* amorphous In-Ga-Zn-O (In:Ga:Zn = 3:1:1), O atom (neighbours Zn at 1.99 Å (which has 4 O), In at 2.15 Å (5 O), In at 2.15 Å (5 O), In at 2.17 Å (6 O); 2.56 Å from the defect) at an O vacancy (charge 0; the missing O was bonded to 4 In; nearest metals In at 1.8 Å, In at 2.1 Å, In at 2.4 Å, In at 2.6 Å and In at 3.8 Å): HSE06 on r²SCAN geometries (remark: such values missed their lab check; a learned potential made the glass) ¹⁷O quadrupole coupling constant (C_Q) 2.71 MHz, EFG tensor asymmetry 0.35
* Dy2O3 (Ia-3), As on O's site, in the growth that favours it most, with chemical potentials relative to the elements of 0 eV for As and -3.94 eV for O: r²SCAN with HSE06 band edges (remark: an unsure finite-size correction; the guest's 4f shell is frozen; not checked against measurements) formation energy in the +7 charge state with the Fermi level at the valence band maximum -7.59 eV, formation energy in the +6 charge state with the Fermi level at the valence band maximum -6.59 eV
* initially clean In₀.₅Ga₀.₅As(110) after adsorption of 2.7 Cl atoms per nm², lateral cell area of 1.46 nm²: r²SCAN+rVV10 (remark: a rebuilt layer, which a real surface needn't reach; the alloy is an ordered stand-in; this method missed its lab check on level shifts) change in the vacuum level from the unmodified surface, with potentials aligned deep in the slab 0.95 eV
* InGaZnO₄ quenched into the amorphous state at 270 K ps⁻¹, Zn atom (bonded to 4 O; 3.78 Å from the defect) at an O vacancy with one H 4.0 Å away (charge +1; as H on metal; the missing O was bonded to 1 In and 2 Zn; the metals nearest to the vacant site are Zn at 1.8 Å, In at 2.2 Å, Zn at 2.3 Å, In at 2.8 Å and Ga at 3.1 Å): r²SCAN (remark: such values missed their lab check; a learned potential made the glass; includes a lasting rearrangement of the glass) ⁶⁷Zn C_Q 32.0 MHz, EFG tensor asymmetry 0.23
* protonolysis reaction SiH₃F(g) + H₂(g) → SiH₄(g) + HF(g): transition-state theory with Eckart tunneling on ωB97M-V//ωB97X-D3(BJ) (remark: this method missed its lab check on rates) log10(k∞/cm³ molecule⁻¹ s⁻¹) at 100 °C -45.0, log10(k∞/cm³ molecule⁻¹ s⁻¹) at 200 °C -37.9, log10(k∞/cm³ molecule⁻¹ s⁻¹) at 300 °C -33.3, log10(k∞/cm³ molecule⁻¹ s⁻¹) at 400 °C -30.0
* substitutional Th at the Σ5(310)[001] symmetric tilt grain boundary in fcc Ir, 1 Th atom per 0.23 nm² of GB, loaded normal to the GB at 0 K, lateral dimensions fixed, 44-site bicrystal, minimum width 3.9 Å, GB spacing 14 Å, strain relative to the clean bicrystal length, tension positive: RPBE (remark: not fully relaxed) normal component of stress at 12.75% extension 14.2 GPa, normal component of stress at 13.5% extension 14.6 GPa, normal component of stress at 15% extension 14.6 GPa, normal component of stress at 21% extension 14.1 GPa
* CuI(ads) → Cu(ads) + I(ads) on Al-terminated θ-CuAl₂(001) with 6.2 co-adsorbed C₂H₅ per nm² present beforehand, simulation cell of 1.46 nm² in the surface plane: r²SCAN+rVV10//rev-vdW-DF2 (remark: the same calculation in rev-vdW-DF2 missed its lab check on clean surfaces' barriers; the layer has a lower arrangement that the search missed; the barrier may be too high, as the path starts above the reactants' lowest state; the saddle has no imaginary mode on a rigid slab; the surface itself rearranges) apparent activation barrier, referenced to the gas-phase reactant -2.24 eV, transition-state destabilisation relative to the clean surface, both energies referenced to the gas (positive = less stable) 1.15 eV
* Σ = 3 (111) symmetric tilt boundary about [11̄0] in bcc molybdenum decorated with interstitial nitrogen, 1 N atom per 0.17 nm² of GB, loaded normal to the GB at 0 K, lateral dimensions fixed, 30-site bicrystal, minimum width 4.5 Å, GB spacing 14 Å, strain relative to the clean bicrystal length, tension positive: RPBE (remark: not fully relaxed) normal component of stress at 24% extension 18.6 GPa
* Zn4SeS3 (P-43m), Ti on Zn's site, an ordered alloy: HSE06 (remark: this method missed its lab check on levels) ZPL position for hole capture by a center of charge 0 1.73 eV, Franck-Condon shift dFC for capture of a hole by a center of charge 0 0.33 eV, mean phonon energy Eph for capture of a hole by the 0 charge state 34 meV, Huang–Rhys factor (lower bound) for hole capture in the 0 charge state 9.5, classical NMP hole-capture barrier (initial charge state 0) 1.51 eV, emission peak energy for radiative hole capture in charge state 0 1.40 eV
* Si(110) with a monolayer of H (one on each outermost Si atom), etch step (*Si)(*SiH)2SiH + F2(g) → (*Si)(*SiH)SiHF + *SiHF (F2 breaking the Si-Si chain bond), periodic slab with a lateral area of 1.25 nm²: r²SCAN+rVV10 (remark: its k-points omit Γ, so the gap may be too wide) vacuum-referenced highest occupied eigenvalue of the slab prior to the step -5.31 eV, E_LUMO (slab, before reaction, vs. vacuum) -3.23 eV
* orthorhombic antipolar HfO₂ (space group No. 61, Pbca) containing aluminum on 6.25% and niobium on 6.25% of its cation sites, epitaxially strained to the (001) plane of the polar phase at +2% biaxial strain, in its own lowest-energy orientation, single Hf₂₈Al₂Nb₂O₆₄ SQS: LDA (remark: not checked against measurements) E − E(monoclinic film) 79.3 meV per formula unit
* clean (110) facet of NiAl, ordered monolayer of the sulfonic acid C12H26O3S (R-SO3H → RSO3* + ½ H2, R = dodecyl), 3.46 molecules/nm², 2 per cell: rev-vdW-DF2 (remark: this kind of calculation missed its lab check; such tilts were far too large) tail tilt ⟨θ⟩ from the surface normal 49.5 degrees